HSE06 ΔSCF on r2SCAN+rVV10 geometries gives an I atom (bonded to Al; accepting an H bond from O; one of 3 alike) of intact adsorbed AlI3 on α-cristobalite SiO2(101) with 4.9 single silanols per nm² (coverage 0.61 per nm²) (remark: its lab check passed, but had no case like this) an I 3d5/2 BE (vs. E_vac of the adsorbate-free surface, one-point calibration to experiment) of 625.65 eV.